Simulation summary

We ran HSE06 on the (110) surface of anatase TiO2 (I41/amd) (6.7 Å film) and found that its theoretical smallest direct gap is 3.691 eV. When bulk TiO2 (anatase, I41/amd) is measured, the smallest direct gap is 3.5 eV.